MnPt15Zn4 (#123) by DFT (r2SCAN) -> average net Bader charge per Mn atom 1.13 e, average net Bader charge per Pt atom -0.29 e, average net Bader charge per Zn atom 0.81 e
K3VSi2O7 (Cmcm) by r2SCAN+U -> hole effective mass along a 4.7 m₀, hole effective mass along the b axis 14 m₀, m_h* along c 24 m₀
CaZr2Rh3 (#123) by DFT (r2SCAN) -> E_f -0.77 eV per atom
Ba6IrAg2 (#14) by DFT (r2SCAN) -> volume per atom 45.1 Å^3/atom
ThOs2Si2 (#139) by DFT (r2SCAN) -> plasma energy 4.30 eV, rms band velocity at the Fermi level 4.99 ×10⁵ m/s, ρ_0λ product 14.4 ×10⁻¹⁶ Ω m², ω_p,min 3.51 eV, max. plasma freq. 5.55 eV, ρ_0λ along the best axis 9.25 ×10⁻¹⁶ Ω m²
CoNiPd4 (#65) by DFT (r2SCAN) -> volume magnetization μ_0M 0.60 T, Fermi-level spin polarization -63 %
Sr4Ta2O9 (#176) by DFT (r2SCAN) -> B 91.7 GPa
Mg2OsH6 (#225) by DFT (r2SCAN) -> B/G ratio 1.42, longitudinal wave speed c_L 5.41 km/s, sound velocity v_T (shear mode) 3.26 km/s, mean sound speed 3.60 km/s, T_D 533 K, minimum lattice contribution to the thermal conductivity 1.6 W m⁻¹ K⁻¹
Sc8Ni2Ag (#12) by DFT (r2SCAN) -> Sc 3d partial density of states at the Fermi level per eV per Sc atom 0.78, Ni 3d partial density of states at the Fermi level per eV per Ni atom 0.27, Ag 4d partial density of states at the Fermi level per eV per Ag atom 0.041
NiIrO4 (Cmmm) by r2SCAN+U -> Ni 3d electron count per atom (filled states) 8.1, centroid of the occupied Ni 3d PDOS (E_F = 0) -3.42 eV, Ir 5d electron count per atom (filled states) 6.2, centroid of the occupied Ir 5d PDOS (E_F = 0) -4.89 eV, O 2p electron count per atom (filled states) 4.9, centroid of the occupied O 2p PDOS (E_F = 0) -4.25 eV
CsHgBeF6 (#5) by DFT (r2SCAN) -> absolute value of the nuclear quadrupole coupling constant of beryllium 0.187 MHz, highest ν_NQR(Be) 0.101 MHz
BaSr3Pt2 (C2/m) by r2SCAN+rVV10 -> ⟨V_Bader⟩(Ba) 38.3 Å^3, ⟨V_Bader⟩(Sr) 34.4 Å^3, ⟨V_Bader⟩(Pt) 47.3 Å^3